Formula; Symmetry; Method; Result
Nb3In; P4/mmm, tetragonal; r²SCAN; "Nb–Nb nearest-neighbor distance 2.84 Å; nearest-neighbour bond length d(Nb–In) 2.98 Å"
Nb6Si5; Ibam; r²SCAN; "imaginary part of the interband dielectric function at 3 eV 18; imaginary part of the interband dielectric function at 5 eV 11"
YAgAl3; I-4m2; r²SCAN; "Y 4d PDOS at E_F (states/eV/Y atom) 0.47; Ag 4d PDOS at E_F (states/eV/Ag atom) 0.042; Al 3p PDOS at E_F (states/eV/Al atom) 0.16"
Sc12NbC7; R-3, rhombohedral; r²SCAN; bulk modulus B_0 106 GPa
C14H8CdN4O4; P21/c, monoclinic; r2SCAN+rVV10; "average net Bader charge per Cd atom 1.40 e; average net Bader charge per C atom 0.56 e; average net Bader charge per O atom -1.27 e; average net Bader charge per N atom -1.33 e; average net Bader charge per H atom 0.14 e"
Y2Se; Cmcm, orthorhombic; r2SCAN+rVV10; "ħω_p 2.62 eV; rms Fermi velocity ⟨v_F²⟩^(1/2) 3.30 ×10⁵ m/s; ρλ 24.7 ×10⁻¹⁶ Ω m²; minimum plasma frequency 2.24 eV; maximum plasma energy ħω_p 2.85 eV; best-axis ρλ 21.3 ×10⁻¹⁶ Ω m²"
Ag2MnF6; P42/mnm, tetragonal; r2SCAN+U; mass density 4.86 g/cm3
YFe5; F-43m, cubic; r²SCAN; electronic density of states at the Fermi level N(E_F) 1.13 per eV per atom
Ca2GeSe4; Pnma, orthorhombic; r2SCAN+rVV10; volume per atom 28.6 Å^3/atom
V4Cr3; Cm; r²SCAN; volume per atom 12.7 Å^3/atom
SrBi2OsO8; Cmmm, orthorhombic; r²SCAN; volume per atom 15.7 Å^3/atom
Ti6CoRh; I4/mmm, tetragonal; r²SCAN; "main component V_zz of the EFG tensor at Co -3.20 ×10²¹ V/m²; EFG asymmetry parameter η at the Co site 0.00; absolute value of eQV_zz/h at the cobalt nucleus 32.5 MHz; highest Co NQR frequency 6.97 MHz; main component V_zz of the EFG tensor at Rh -1.23 ×10²¹ V/m²; EFG asymmetry parameter η at the Rh site 0.00"